Crystal & Symmetry & Case & Functional & Calculated band gap [eV] \\
\hline
CsInHf$_2$O$_6$ & P4/mmm & - & GGA-PBE & 0.19 \\
BaSrZr$_2$O$_6$ & P4/mmm & at p = 4 GPa & r²SCAN & 3.78 \\
MoSeTe & C2/m & - & HSE06@PBE & 0.93 \\
Sn$_2$SSe & R$\bar{3}$m & - & PW91 & 0.00 \\